Task: estimate the a mean-field microkinetic model on RPBE//rev-vdW-DF2 (worse than guessing on published processes) result for thermal ALD of Ir on Ir(111) from Ir(CH2CHCH2)3, then O2 (doses: 10 Pa for 2 s then 100 Pa for 10 s, with 5 s purges) (remark: this model missed its lab check; the precursor already loosens a ligand as it lands; the model has no sink for the precursor's carbon, so any that stays limits growth; etching; that may be false, as this functional puts deposition too far uphill; etching may be this functional's error).
Answer: net GPC (Ir, 100 °C) -40 atoms/nm², net GPC (Ir, 200 °C) -1300 atoms/nm², net GPC (Ir, 300 °C) -12000 atoms/nm² and net GPC (Ir, 400 °C) -49000 atoms/nm²

Q: What does a mean-field microkinetic model on RPBE//rev-vdW-DF2 (worse than guessing on published processes) give for thermal ALD of IrSi on Si-terminated IrSi(011) (b < a < c setting) using CpIr(CO)2 followed by Si2H6 (doses: 10 Pa for 2 s then 100 Pa for 10 s, with 5 s purges) (remark: this model missed its lab check; growth from the precursor alone may be false; the precursor already loosens a ligand as it lands; the model has no sink for the precursor's carbon, so any that stays limits growth; no growth of IrSi, with solid C favoured; that may be false, as this functional puts deposition too far uphill)?
A: The net GPC (Ir, 300 °C) is 0.00 atoms/nm² and the net GPC (Si, 300 °C) is 0.00 atoms/nm².